Within r2SCAN+rVV10+SOC, Y incorporated on the Sr sublattice in SrSc<sub>2</sub>Te<sub>4</sub> [P2<sub>1</sub>/m, no. 11] (1 in 4) (remark: doubtful: it includes the strain energy of another functional's geometry) is found to have an energy of substitution of 0.53 eV.
Ag incorporated on the Cu sublattice (next to 10 Cu and 2 Rh) in RhCu<sub>8</sub> [I4/mmm, no. 139] (1 in 24) was studied in r2SCAN+SOC (remark: doubtful: it includes the strain energy of another functional's geometry), where its energy of substitution equals 0.58 eV.
Within r2SCAN+SOC, As incorporated on the Ge sublattice (site 3 of 4) in GeSiC [P1, no. 1] (1 in 8) (remark: doubtful: it includes the strain energy of another functional's geometry) is found to have an energy of substitution of 0.53 eV.
Mo incorporated on the vanadium sublattice (site 1 of 9) in V<sub>9</sub>Te<sub>8</sub> [P1, no. 1] (1 in 18) was studied in SevenNet-0 (machine-learned potential), where its energy of substitution equals -0.01 eV.
Bi incorporated on the As sublattice in Co<sub>4</sub>AsSb<sub>3</sub> [Pmm2, no. 25] (1 in 4) was studied in r2SCAN, where its energy of substitution equals 0.95 eV.
Within MS-PBEl, Tl substituting for Ga in Ti2GaC MAX phase [P63/mmc] (1 in 8) (remark: doubtful: it includes the strain energy of another functional's geometry) is found to have an energy of substitution of 0.75 eV.
Within MACE-MPA-0 (machine-learned potential), Ni substituting for Pt in Ta4Pt [I4/m] (1 in 5) is found to have an energy of substitution of 1.31 eV.
Sc substituting for Ta (6-fold site) in Ta3C2 [R-3m] (1 in 21) was studied in HSE06, where its energy of substitution equals -0.65 eV.
Sb incorporated on the Se sublattice (site 2 of 2) in NbSe<sub>2</sub> [P6<sub>3</sub>/mmc, no. 194] (1 in 32) was studied in rVV10, where its energy of substitution equals 1.81 eV.
Ga incorporated on the Si sublattice (4-fold site) in Sr<sub>2</sub>Cu<sub>4</sub>ZnSi<sub>3</sub> [C222, no. 21] (1 in 9) was studied in r2SCAN+SOC (remark: doubtful: it includes the strain energy of another functional's geometry), where its energy of substitution equals -0.04 eV.
Ir incorporated on the Ni sublattice in Ni<sub>2</sub>In<sub>3</sub> [P-3m1, no. 164] (1 in 12) was studied in HSE06, where its energy of substitution equals -0.12 eV.
Hf incorporated on the Ag sublattice in Ti<sub>2</sub>Ag [I4/mmm, no. 139] (1 in 9) was studied in r2SCAN, where its energy of substitution equals 1.00 eV.
Within MS-B86bl, Pb incorporated on the Al sublattice in RuFeAl<sub>2</sub> [Fm-3m, no. 225] (1 in 16) (remark: doubtful: it includes the strain energy of another functional's geometry) is found to have an energy of substitution of 2.07 eV.
Sn incorporated on the Ga sublattice in Mg<sub>8</sub>Ga [I4/mmm, no. 139] (1 in 8) was studied in LDA (remark: doubtful: it includes the strain energy of another functional's geometry), where its energy of substitution equals -0.21 eV.
Bi incorporated on the Mo sublattice in MAX-phase Mo<sub>2</sub>GaC (1 in 16) was studied in PBEsol, where its energy of substitution equals 4.42 eV.
Within HSE06, Cd incorporated on the Ga sublattice (site 4 of 6) in Ga<sub>3</sub>P<sub>2</sub>As [P3m1, no. 156] (1 in 18) (remark: doubtful: it includes the strain energy of another functional's geometry) is found to have an energy of substitution of 1.52 eV.